First-principles data

When Ca4AlGa3O10 [Fmm2] is calculated with DFT-HSE06, the highest Γ-point phonon frequency of the simulation cell is 796.9 cm⁻¹ and the ΔE<sub>mix</sub> vs. Fmmm Ca<sub>2</sub>Al<sub>2</sub>O<sub>5</sub> and Fmmm Ca<sub>2</sub>Ga<sub>2</sub>O<sub>5</sub> is 6.541 meV atom⁻¹.